{"formula": "Mg2Zn3S5", "sg": "I-4m2, No. 119", "case": "neutral V_{S} (site 1 of 3), 50-atom supercell, elemental reference states", "xc": "HSE06", "formation energy [eV]": 4.19}
{"formula": "Mg2FeTaO6", "sg": "R3, No. 146", "case": "Cl_{O} (site 1 of 2), with 16.7% chlorine", "xc": "TASK", "remark": "not the ground state", "total magnetic moment per cell [μ_B]": 4, "largest on-site spin moment [μ_B]": 3.603}